At the r2SCAN+rVV10 level, CuAuSe₂ in C2/m shows a mass per unit volume of 8.84 g/cc, a cohesive energy of 3.44 eV per atom and a total DOS at the Fermi energy of 0.265 per eV per atom. At the r2SCAN+U level, CoMnF₆ in P1̄ shows a largest local moment of 3.32 μ_B, a μ_0M_s of 0.27 T and a FM stabilisation energy against the most favourable competing order of -58 meV per magnetic atom. According to the relaxation of a second structure type (r2SCAN), NaMgSb in F4̄3m has an E_g (DFT, ZrBeSi-type) of 0.92 eV. According to r2SCAN+rVV10, Chevrel-phase Mo₃Te₄ (spin-unpolarized) has a mass per unit volume of 7.40 g/cc, a cohesive energy of 4.29 eV per atom and a total DOS at the Fermi energy of 0.369 per eV per atom. At the r²SCAN level, Tl₅PbSi₃ in P3̄m1 shows a mass per unit volume of 8.76 g/cc, an energy relative to the most stable decomposition products of 44 meV atom⁻¹, a cohesive energy of 2.99 eV per atom and a total DOS at the Fermi energy of 0.34 per eV per atom. According to r²SCAN, Sc₂PtAl in P4/mmm has a mass per unit volume of 7.03 g/cc, a cohesive energy of 5.24 eV per atom and a total DOS at the Fermi energy of 0.34 per eV per atom. According to r2SCAN+rVV10, Ag2CuO(SeO3) in Pc has a mass per unit volume of 6.49 g/cc, an energy relative to the most stable decomposition products of 48 meV atom⁻¹ and a cohesive energy of 3.67 eV per atom. At the r²SCAN level, Al₉P in Pm (spin-unpolarized) shows a cell volume per atom of 17.3 Å3/atom.